When an O atom (bonded to 2 Ga and 1 Zn; 2.48 Å from the defect) at an O vacancy holding two H (charge 0; as two H on metals; the missing O was bonded to 1 In, 1 Ga and 2 Zn; nearest metals Ga at 1.8 Å, Zn at 2.0 Å, In at 2.2 Å, Zn at 2.3 Å and In at 3.6 Å) in amorphous InGaZnO4 (cooled at 270 K/ps) is calculated with r2SCAN (remark: such values missed their lab check; a learned potential made the glass), the ¹⁷O C_Q is 6.15 MHz and the quadrupolar asymmetry parameter η_Q is 0.59.